DFT results

formula; symmetry; system; theory; volume [Å³ per atom]
ordered Sn0.25Si0.75O2; C2; (001) in-plane biaxial strain of -1.2%; MACE-MPA-0 (machine-learned potential); 16.7
Si2CN4; Aea2; (001) in-plane biaxial strain of +1.2%; GFN1-xTB (tight binding); 14.5
ordered InP0.4As0.6; Imm2; (010) in-plane biaxial strain of -0.75%; LDA; 26.3
2H-SnS2; P-3m1; -; LDA; 21.8